trigonal Ga2AlNP2 in P3m1, biaxially strained by +3% in the (0001) plane by TM (remark: doubtful: the cell isn't fully relaxed) -> strain energy per atom 22.25 meV per atom, average of the two in-plane principal stresses (tension taken as positive) 5.706 GPa
LaYBi2 in R-3m, +1% biaxial strain in the (10-10) plane by r²SCAN -> density of electronic states g(E) within roughly 0.2 eV on either side of the Fermi level 0.104 states/eV per atom, strain energy per atom 1.983 meV per atom, average of the two in-plane principal stresses (tension taken as positive) 0.925 GPa